First-principles data

Formula; Symmetry; Method; Result
CrNb₂S₄Se₂; Pm; r²SCAN+rVV10; "n(Cr 3d) per atom summed over filled states 4.9; normalized first moment of the occupied Cr 3d projected density of states about E_F -2.30 eV; n(Nb 4d) per atom summed over filled states 4.0; n(Se 4p) per atom summed over filled states 4.3; normalized first moment of the occupied Se 4p projected density of states about E_F -3.01 eV; n(S 3p) per atom summed over filled states 4.4"
Al₃MgNi₄; R3̄m; DFT (r2SCAN); "n(Ni 3d) per atom summed over filled states 9.0; normalized first moment of the occupied Ni 3d projected density of states about E_F -2.19 eV; n(Al 3p) per atom summed over filled states 2.6; normalized first moment of the occupied Al 3p projected density of states about E_F -4.14 eV"
Cl₆CoCuRb₂; C2/m; r²SCAN+U; "n(Cl 3p) per atom summed over filled states 5.6; chlorine 3p band centre (filled states only, valence band top at zero) -2.14 eV"
Sc3Hf3NbN8; R-3m; DFT (r2SCAN); "n(N 2p) per atom summed over filled states 4.2; normalized first moment of the occupied N 2p projected density of states about E_F -4.45 eV"
F₅NaPt; C2/c; DFT (r2SCAN); "n(Pt 5d) per atom summed over filled states 7.3; platinum 5d band centre (filled states only, valence band top at zero) -3.62 eV; n(F 2p) per atom summed over filled states 5.6; fluorine 2p band centre (filled states only, valence band top at zero) -3.58 eV"
GdMn₄PaSi₄; P4/mmm; DFT (r2SCAN); "n(Pa 5f) per atom summed over filled states 1.6; normalized first moment of the occupied Pa 5f projected density of states about E_F -1.14 eV; n(Mn 3d) per atom summed over filled states 5.7; normalized first moment of the occupied Mn 3d projected density of states about E_F -2.84 eV; n(Si 3p) per atom summed over filled states 3.1; normalized first moment of the occupied Si 3p projected density of states about E_F -3.32 eV"
AuGaO₂; P6₃/mmc; DFT (r2SCAN); "n(O 2p) per atom summed over filled states 4.9; oxygen 2p band centre (filled states only, valence band top at zero) -5.18 eV"
Ba6Cd2In; Fmmm; DFT (r2SCAN); "n(Ba 5p) per atom summed over filled states 6.0; normalized first moment of the occupied Ba 5p projected density of states about E_F -14.49 eV; n(Cd 4d) per atom summed over filled states 10; normalized first moment of the occupied Cd 4d projected density of states about E_F -8.92 eV; n(In 5s) per atom summed over filled states 1.7; normalized first moment of the occupied In 5s projected density of states about E_F -5.01 eV"